Calculated properties

Q: What does ωB97X-D3(BJ) give for the transition state of the gas-phase ligand exchange Rh(Me-amd)(CO)2 + SiH3N(CH3)2 → Rh(N(CH3)2)(CO)2 + SiH3N(C(CH3)(NCH3))(CH3) (singlet path, step 1 of 2; Me-amd: N,N'-dimethylacetamidinate)?
A: The Si-N distance (bond that the reaction forms) is 2.71 Å and the Si-N Mayer bond order (bond that the reaction forms) is 0.10.

Task: estimate the B3LYP-D4/C-PCM result for the second intermediate in the aqueous cleavage of the Si-N bond of Si(NH2)2-NH in the ring Si(NH2)2NH(SiH2NH)3 (a cluster model of silicon nitride) by HF2⁻ (3 further explicit waters, etchant at 1 mol/L, associative path; at this point: adduct).
Answer: Si-N distance (bond to the leaving group) 2.089 Å, Si-F distance (new bond) 1.727 Å and angle between the new bond and the bond to the leaving group 177 degrees

Q: What does B3LYP-D4/C-PCM give for the second intermediate in the aqueous cleavage of the Si-N bond of Si(NH2)2-NH in the ring Si(NH2)2NH(SiH2NH)3 (a cluster model of silicon nitride) by water (helped by H3PO4) (3 further explicit waters, etchant at 1 mol/L, associative path; at this point: adduct)?
A: The Si-N distance (bond to the leaving group) is 1.750 Å, the Si-O distance (new bond) is 1.668 Å and the angle between the new bond and the bond to the leaving group is 120 degrees.

Task: estimate the B3LYP-D4/C-PCM result for the third transition state in the aqueous cleavage of the Si-N bond of Si(NH2)2(OH)-NHSiH3 (a cluster model of silicon nitride) by acid hydrolysis with H3O⁺ (1 further explicit water, etchant at 1 mol/L, associative path; at this point: 2 H transfers).
Answer: Si-N distance (bond to the leaving group) 1.902 Å and magnitude of the imaginary frequency 328 cm-1